Simulation summary

[PBEsol] FeCoTe2(100) (Imm2), t_film = 9.8 Å: net spin moment = 0.41 μ_B/atom
[PBE] Co2C (Pnnm): DOS near EF (about ±0.2 eV) = 0.824 states/eV per atom
[PBE] Ga2AsP (Cm), (010) surface, 17.6 Å film: EA = 3.72 eV
[rev-vdW-DF2] BiSbSe3 (R3m), freestanding sheet, 1-layer-thick film: cleaving energy = 0.37 J/m^2
[PBE] La2BiO2 (I4/mmm): volume = 24.2 Å³ per atom
[PBEsol+U] ferroelectric LiNbO3 (R3c), titanium on the niobium site, 1/8 substitution: total magnetic moment per cell = 1 Bohr magnetons, highest spin magnetic moment among all atomic sites = 0.168 Bohr magnetons
[MS2] Hf3NiSi4 (Pm): DOS near EF (about ±0.4 eV) = 0.466 states/eV per atom
[r2SCAN] Hf4N3(100) (I4/mmm), t_film = 6.7 Å: surface energy = 1.69 J/m^2